Compound & Symmetry & System & Theory & Result \\
\hline
sodalite-type Sr$_{4}$Al$_{6}$O$_{12}$S & - & Ge on the Al site, 1 out of 12 & DFT (PBEsol) & substitution energy 5.2 eV \\
InAl3As2Sb2 & R3m & (11-20) surface, 4.3 Å film & DFT-LDA & ionization energy 5.4 eV \\
Ta$_{3}$V(110) slab & #225 & 4.5 Å thick film & MVS & work function 4.7 eV \\
strontium tellurate (SrTeO$_{4}$) & #13 & - & HSE06 hybrid DFT & computed band gap 3.9 eV \\